Calculated properties

According to r2SCAN+rVV10, the etch step *Sn + *OH + HCl(g) → *Sn-Cl + H2O(g) (HCl turning OH into H2O; once the site has reacted with 1 HCl) on bare rutile SnO2(110) (1.29 nm² cell) (remark: sensitive to the slab's thickness) has a length of the new Sn-Cl bond in the product of 2.36 Å.